{"compound": "Ag3Hf2F14", "space_group": "No. 2", "method": "DFT-r2SCAN", "m_h* (45° from b) [m0]": 5.3, "effective mass of holes at 25° to the bc-plane normal [m0]": 8.1, "effective hole mass along a direction tilted 40° from the normal to the a–b plane [m0]": 22}
{"compound": "AgCd2GaSe4", "space_group": "No. 121", "method": "r2SCAN+rVV10", "ab-plane hole mass [m0]": 0.98, "hole effective mass along the c axis [m0]": 0.50}